Q: What does r²SCAN give for a slab model of the (10-10) surface of Ti2WO6 (film thickness ~13 Å, plane indexed on the ordered lattice, Mo replacing the outermost Ti atoms) (remark: doubtful)?
A: The WF is 3.4 eV.

Task: estimate the r²SCAN result for a slab model of the (001) surface of WZrSi (film thickness ~8 Å, plane indexed on the ordered lattice, Ta replacing the outermost Zr atoms).
Answer: WF 4.7 eV

Q: What does GGA-PBEsol give for Al2AgAu2Mg(10-10) surface (P-3m1, no. 164) (slab thickness = 15.5 Å)?
A: The WF is 4.6 eV.

Task: estimate the HSE result for Al4Pd5Mg(1 1 0) surface (P4/mmm, no. 123) (slab thickness = 4.3 Å).
Answer: WF 4.6 eV

Task: estimate the GGA-PBEsol result for Bi2Fe(1 0 1) surface (I4/mcm, no. 140) (slab thickness = 6.5 Å).
Answer: WF 4.2 eV

Q: What does HSE12s give for Re4YSi2(0 0 1) surface (P42/mnm, no. 136) (slab thickness = 4.1 Å)?
A: The WF is 4.5 eV.

Q: What does HSE give for Mn2La3N5(0 1 0) surface (Immm, no. 71) (slab thickness = 7.5 Å) (remark: not the ground state)?
A: The WF is 2.8 eV.

Task: estimate the GGA-PBEsol result for the (100) surface of LaPt2ZnSi (P4/nmm) (8.4 Å film).
Answer: WF 3.7 eV

Q: What does HSE give for WNbB(1 0 0) surface (Cmcm, no. 63) (slab thickness = 8.1 Å)?
A: The WF is 4.2 eV.

Task: estimate the BLYP result for ZrCuP2(1 0 0) surface (P4/nmm, no. 129) (slab thickness = 3.6 Å).
Answer: WF 3.9 eV

Q: What does HISS give for a slab model of the (001) surface of In4Ni4Ca3 (ca. 8 Å thick, in the ordered crystal's own setting) (remark: doubtful: this k-mesh is coarse for a metal)?
A: The WF is 4.0 eV.

Q: What does GGA-PBEsol give for the (001) surface of NpN (Fm-3m) (19.2 Å film)?
A: The WF is 2.5 eV.

Q: What does HSE give for PtCoFe(1 0 0) surface (I4mm, no. 107) (slab thickness = 4.0 Å) (remark: doubtful)?
A: The WF is 4.3 eV.

Q: What does DFT-LDA give for Sn3CuNi3(0 1 0) surface (Cm, no. 8) (slab thickness = 8.1 Å)?
A: The WF is 4.7 eV.

Q: What does WC give for Ga2CuBa(0 0 1) surface (Cmcm, no. 63) (slab thickness = 14.2 Å)?
A: The WF is 2.6 eV.

Q: What does GGA-PBEsol give for SbP5(0 0 1) surface (P21/m, no. 11) (slab thickness = 16.3 Å)?
A: The WF is 4.8 eV.